Computed values

* tetragonal Os₂Al₃ (#139), free-standing 0.44 nm thick (110) film, 2 atomic layers, 300 K, current along [1-10]: RPBE on rescaled r2SCAN geometries (remark: not checked against measurements) ballistic Landauer conductance per width 2.21 G₀/nm, ballistic conductance per unit cross-sectional area 0.386 ×10¹⁵ S/m², ballistic G/A as a fraction of the bulk value 0.692, CRTA conductivity divided by the bulk value at identical τ 0.272
* tetragonal diplatinum silicide (#139), free-standing 0.61 nm thick (112) film, 3 atomic layers, 300 K, current along [1-10]: PBEsol on rescaled r2SCAN geometries (remark: not checked against measurements) ballistic-limit G/W (chemical potential shift Δμ = -0.2 eV) 2.53 G₀/nm, ballistic-limit G/W (chemical potential shift Δμ = -0.1 eV) 2.43 G₀/nm, ballistic-limit G/W (chemical potential shift Δμ = +0.1 eV) 2.75 G₀/nm, ballistic-limit G/W (chemical potential shift Δμ = +0.2 eV) 3.42 G₀/nm
* tetragonal ditantalum silicide (#140), free-standing 1.76 nm thick (101) film, 27 atomic layers, both faces Ta-terminated and cut 0.34 Å above the next Si layer, 300 K, current along [010]: PBEsol + non-self-consistent spin-orbit coupling on rescaled r2SCAN geometries (remark: not checked against measurements) ballistic Landauer conductance per width 3.54 G₀/nm, ballistic conductance per unit cross-sectional area 0.156 ×10¹⁵ S/m², ballistic G/A as a fraction of the bulk value 0.608, CRTA conductivity divided by the bulk value at identical τ 0.199
* hexagonal titanium (#194), free-standing 5.1 nm thick (0001) film, 22 atomic layers, 300 K, current along [11-20]: r²SCAN (remark: not checked against measurements; magnetic here, unlike the bulk, perhaps spuriously; functionals differ widely on its moments) ballistic-limit G/W (chemical potential shift Δμ = -0.2 eV) 34.7 G₀/nm, ballistic-limit G/W (chemical potential shift Δμ = -0.1 eV) 35.8 G₀/nm, ballistic-limit G/W (chemical potential shift Δμ = +0.1 eV) 45.0 G₀/nm, ballistic-limit G/W (chemical potential shift Δμ = +0.2 eV) 58.4 G₀/nm
* hexagonal molybdenum phosphide (#187), free-standing 1.13 nm thick (11-20) film, 7 atomic layers, with 5.6 N atoms/nm² adsorbed in an ordered layer on the top face, 300 K, current along [0001]: r²SCAN (remark: not checked against measurements; magnetic here, unlike the bulk, perhaps spuriously; functionals differ widely on its moments) ballistic Landauer conductance per width 6.08 G₀/nm, ballistic conductance per unit cross-sectional area 0.416 ×10¹⁵ S/m², ballistic G/A as a fraction of the bulk value 0.567, CRTA conductivity divided by the bulk value at identical τ 0.248, relative contribution of the majority spin channel to the total ballistic conductance 54 %, ballistic conductance normalized to the clean-film value in the same crystallographic direction 0.900
* cubic molybdenum (#229), free-standing 2.9 nm thick (110) film, 13 atomic layers, with 7.1 F atoms/nm² adsorbed in an ordered layer on the top face, 300 K, current along [1-1-1]: PBEsol on rescaled r2SCAN geometries (remark: not checked against measurements) ballistic Landauer conductance per width 41.2 G₀/nm, ballistic conductance per unit cross-sectional area 1.11 ×10¹⁵ S/m², ballistic G/A as a fraction of the bulk value 0.860, CRTA conductivity divided by the bulk value at identical τ 0.677, ballistic conductance normalized to the clean-film value in the same crystallographic direction 0.838
* tetragonal titanium aluminide (#123), free-standing 3.01 nm thick (111) film, indices of the four-atom cell, 13 atomic layers, 300 K, current along [1-10]: r²SCAN (remark: not checked against measurements; magnetic here, unlike the bulk, perhaps spuriously; functionals differ widely on its moments) ballistic Landauer conductance per width 20.4 G₀/nm, ballistic conductance per unit cross-sectional area 0.526 ×10¹⁵ S/m², ballistic G/A as a fraction of the bulk value 0.626, CRTA conductivity divided by the bulk value at identical τ 0.476, relative contribution of the majority spin channel to the total ballistic conductance 48 %
* tetragonal Al₃Hf (#139), free-standing 1.16 nm thick (101) film, D022 structure, 13 atomic layers, both faces Al-terminated and cut 0.90 Å above the next Al layer, 300 K, current along [010]: PBEsol + non-self-consistent spin-orbit coupling on rescaled r2SCAN geometries (remark: not checked against measurements; partly reconstructed from the ideal cut) ballistic-limit G/W (chemical potential shift Δμ = -0.2 eV) 6.68 G₀/nm, ballistic-limit G/W (chemical potential shift Δμ = -0.1 eV) 6.28 G₀/nm, ballistic-limit G/W (chemical potential shift Δμ = +0.1 eV) 4.94 G₀/nm, ballistic-limit G/W (chemical potential shift Δμ = +0.2 eV) 4.76 G₀/nm
* VSi2 (P6222), free-standing 0.41 nm thick (10-11) film, 9 atomic layers, both faces Si-terminated and cut 0.60 Å above the next Si layer, 300 K, current along [11-2-3]: PBEsol on rescaled r2SCAN geometries (remark: not checked against measurements; very sensitive to the Fermi level) ballistic-limit G/W (chemical potential shift Δμ = -0.2 eV) 2.17 G₀/nm, ballistic-limit G/W (chemical potential shift Δμ = -0.1 eV) 1.64 G₀/nm, ballistic-limit G/W (chemical potential shift Δμ = +0.1 eV) 1.26 G₀/nm, ballistic-limit G/W (chemical potential shift Δμ = +0.2 eV) 1.58 G₀/nm
* cubic niobium metal (#229), free-standing 0.7 nm thick (110) film, 3 atomic layers, with 6.4 N atoms/nm² adsorbed in an ordered layer on the top face, 300 K, current along [1-1-1]: RPBE on rescaled r2SCAN geometries (remark: not checked against measurements) ballistic-limit G/W (chemical potential shift Δμ = -0.2 eV) 8.42 G₀/nm, ballistic-limit G/W (chemical potential shift Δμ = -0.1 eV) 8.76 G₀/nm, ballistic-limit G/W (chemical potential shift Δμ = +0.1 eV) 8.96 G₀/nm, ballistic-limit G/W (chemical potential shift Δμ = +0.2 eV) 9.58 G₀/nm
* NbAs (I41md), free-standing 0.69 nm thick (100) film, 4 atomic layers, with 2.4 Cl atoms/nm² adsorbed in an ordered layer on the top face, 300 K, current along [010]: RPBE on rescaled r2SCAN geometries (remark: not checked against measurements; a slightly lower magnetic state may exist) ballistic Landauer conductance per width 2.98 G₀/nm, ballistic conductance per unit cross-sectional area 0.330 ×10¹⁵ S/m², ballistic G/A as a fraction of the bulk value 6.18, CRTA conductivity divided by the bulk value at identical τ 2.87
* cubic rhodium metal (#225), free-standing 1.21 nm thick (110) film, 9 atomic layers, with 9.8 H atoms/nm² adsorbed in an ordered layer on the top face, 300 K, current along [001]: RPBE on rescaled r2SCAN geometries (remark: not checked against measurements; functionals differ widely on its moments) ballistic Landauer conductance per width 20.9 G₀/nm, ballistic conductance per unit cross-sectional area 1.32 ×10¹⁵ S/m², ballistic G/A as a fraction of the bulk value 0.566, CRTA conductivity divided by the bulk value at identical τ 0.312, ballistic conductance normalized to the clean-film value in the same crystallographic direction 0.830
* cubic osmium monosilicide (#221), free-standing 3.95 nm thick (110) film, 19 atomic layers, 300 K, current along [1-10]: PBEsol on rescaled r2SCAN geometries (remark: not checked against measurements) ballistic Landauer conductance per width 19.1 G₀/nm, ballistic conductance per unit cross-sectional area 0.375 ×10¹⁵ S/m², ballistic G/A as a fraction of the bulk value 0.798, CRTA conductivity divided by the bulk value at identical τ 0.527
* orthorhombic hafnium disilicide (#63), free-standing 0.97 nm thick (010) film, 6 atomic layers, both faces Si-terminated and cut 2.10 Å above the next Hf layer, 300 K, current along [100]: PBEsol + non-self-consistent spin-orbit coupling on rescaled r2SCAN geometries (remark: not checked against measurements) ballistic-limit G/W (chemical potential shift Δμ = -0.2 eV) 10.8 G₀/nm, ballistic-limit G/W (chemical potential shift Δμ = -0.1 eV) 10.8 G₀/nm, ballistic-limit G/W (chemical potential shift Δμ = +0.1 eV) 9.76 G₀/nm, ballistic-limit G/W (chemical potential shift Δμ = +0.2 eV) 8.26 G₀/nm
* orthorhombic titanium disilicide (#70), free-standing 1.24 nm thick (111) film, with a the shortest axis and c the longest, 20 atomic layers, both faces Si-terminated and cut 0.28 Å above the next Si layer, with 4.4 Cl atoms/nm² adsorbed in an ordered layer on the top face, 300 K, current along [1-10]: r²SCAN (remark: not checked against measurements) ballistic-limit G/W (chemical potential shift Δμ = -0.2 eV) 6.97 G₀/nm, ballistic-limit G/W (chemical potential shift Δμ = -0.1 eV) 7.05 G₀/nm, ballistic-limit G/W (chemical potential shift Δμ = +0.1 eV) 6.32 G₀/nm, ballistic-limit G/W (chemical potential shift Δμ = +0.2 eV) 5.81 G₀/nm
* cubic platinum dialuminide (#225), free-standing 1.88 nm thick (110) film, 9 atomic layers, 300 K, current along [001]: r²SCAN (remark: not checked against measurements) ballistic Landauer conductance per width 18.1 G₀/nm, ballistic conductance per unit cross-sectional area 0.745 ×10¹⁵ S/m², ballistic G/A as a fraction of the bulk value 0.809, CRTA conductivity divided by the bulk value at identical τ 0.589
* trigonal Cu₂Al₃ (#164), free-standing 1.23 nm thick (11-20) film, 6 atomic layers, 300 K, current along [0001]: RPBE on rescaled r2SCAN geometries (remark: not checked against measurements) ballistic-limit G/W (chemical potential shift Δμ = -0.2 eV) 8.45 G₀/nm, ballistic-limit G/W (chemical potential shift Δμ = -0.1 eV) 8.25 G₀/nm, ballistic-limit G/W (chemical potential shift Δμ = +0.1 eV) 8.62 G₀/nm, ballistic-limit G/W (chemical potential shift Δμ = +0.2 eV) 8.76 G₀/nm
* hexagonal tantalum mononitride (#187), free-standing 2.94 nm thick (11-20) film, 20 atomic layers, 300 K, current along [1-100]: r²SCAN (remark: not checked against measurements; magnetic here, unlike the bulk, perhaps spuriously) ballistic Landauer conductance per width 3.02 G₀/nm, ballistic conductance per unit cross-sectional area 0.0797 ×10¹⁵ S/m², ballistic G/A as a fraction of the bulk value 2.23, CRTA conductivity divided by the bulk value at identical τ 1.28, relative contribution of the majority spin channel to the total ballistic conductance 53 %
* cubic gold (#225), free-standing 0.71 nm thick (111) film, 3 atomic layers, with 6.8 F atoms/nm² adsorbed in an ordered layer on the top face, 300 K, current along [10-1]: RPBE on rescaled r2SCAN geometries (remark: not checked against measurements) ballistic Landauer conductance per width 5.46 G₀/nm, ballistic conductance per unit cross-sectional area 0.582 ×10¹⁵ S/m², ballistic G/A as a fraction of the bulk value 0.667, CRTA conductivity divided by the bulk value at identical τ 0.476, ballistic conductance normalized to the clean-film value in the same crystallographic direction 0.625
* cubic purple gold (#225), free-standing 0.21 nm thick (110) film, 1 atomic layer, 300 K, current along [001]: PBEsol on rescaled r2SCAN geometries (remark: not checked against measurements) ballistic Landauer conductance per width 3.64 G₀/nm, ballistic conductance per unit cross-sectional area 1.33 ×10¹⁵ S/m², ballistic G/A as a fraction of the bulk value 1.79, CRTA conductivity divided by the bulk value at identical τ 1.29
* cubic cobalt monosilicide (#198), free-standing 1.1 nm thick (100) film, 20 atomic layers, both faces Co/Si-terminated and cut 0.87 Å above the next Co/Si layer, with 5.2 Cl atoms/nm² adsorbed in an ordered layer on the top face, 300 K, current along the less conductive in-plane <100> axis: r²SCAN (remark: not checked against measurements; magnetic here, unlike the bulk, perhaps spuriously; functionals differ widely on its moments) ballistic-limit G/W (chemical potential shift Δμ = -0.2 eV) 2.93 G₀/nm, ballistic-limit G/W (chemical potential shift Δμ = -0.1 eV) 2.29 G₀/nm, ballistic-limit G/W (chemical potential shift Δμ = +0.1 eV) 2.06 G₀/nm, ballistic-limit G/W (chemical potential shift Δμ = +0.2 eV) 2.19 G₀/nm
* cubic ScAl (#221), free-standing 2.87 nm thick (100) film, 17 atomic layers, both faces Al-terminated, 300 K, current along [010]: RPBE on rescaled r2SCAN geometries (remark: not checked against measurements) ballistic Landauer conductance per width 14.1 G₀/nm, ballistic conductance per unit cross-sectional area 0.377 ×10¹⁵ S/m², ballistic G/A as a fraction of the bulk value 0.993, CRTA conductivity divided by the bulk value at identical τ 0.970
* HfN (Fm-3m), free-standing 1.69 nm thick (111) film, 13 atomic layers, both faces Hf-terminated, 300 K, current along [1-21]: RPBE on rescaled r2SCAN geometries (remark: not checked against measurements; functionals differ widely on its moments; another spin state competes) ballistic Landauer conductance per width 14.0 G₀/nm, ballistic conductance per unit cross-sectional area 0.637 ×10¹⁵ S/m², ballistic G/A as a fraction of the bulk value 0.561, CRTA conductivity divided by the bulk value at identical τ 0.292, relative contribution of the majority spin channel to the total ballistic conductance 44 %
* cubic elemental silver (#225), free-standing 0.71 nm thick (111) film, 3 atomic layers, with 6.9 H atoms/nm² adsorbed in an ordered layer on the top face, 300 K, current along [10-1]: r²SCAN (remark: not checked against measurements; the adsorbed layer is unstable against desorbing as molecules) ballistic-limit G/W (chemical potential shift Δμ = -0.2 eV) 4.82 G₀/nm, ballistic-limit G/W (chemical potential shift Δμ = -0.1 eV) 4.73 G₀/nm, ballistic-limit G/W (chemical potential shift Δμ = +0.1 eV) 4.78 G₀/nm, ballistic-limit G/W (chemical potential shift Δμ = +0.2 eV) 5.31 G₀/nm
* tetragonal tantalum arsenide (#109), free-standing 4.1 nm thick (001) film, 28 atomic layers, unlike faces with the top one Ta-terminated, 300 K, current along the less conductive in-plane <100> axis: r²SCAN (remark: not checked against measurements; the relaxation wasn't fully converged; magnetic here, unlike the bulk, perhaps spuriously; its moments are unsure) ballistic-limit G/W (chemical potential shift Δμ = -0.2 eV) 12.9 G₀/nm, ballistic-limit G/W (chemical potential shift Δμ = -0.1 eV) 10.3 G₀/nm, ballistic-limit G/W (chemical potential shift Δμ = +0.1 eV) 6.22 G₀/nm, ballistic-limit G/W (chemical potential shift Δμ = +0.2 eV) 6.63 G₀/nm
* tetragonal copper dialuminide (#140), free-standing 1.12 nm thick (101) film, 18 atomic layers, both faces Al-terminated and cut 0.34 Å above the next Cu layer, with 4.3 O atoms/nm² adsorbed in an ordered layer on the top face, 300 K, current along [010]: RPBE on rescaled r2SCAN geometries (remark: not checked against measurements) ballistic-limit G/W (chemical potential shift Δμ = -0.2 eV) 6.92 G₀/nm, ballistic-limit G/W (chemical potential shift Δμ = -0.1 eV) 7.36 G₀/nm, ballistic-limit G/W (chemical potential shift Δμ = +0.1 eV) 7.47 G₀/nm, ballistic-limit G/W (chemical potential shift Δμ = +0.2 eV) 7.26 G₀/nm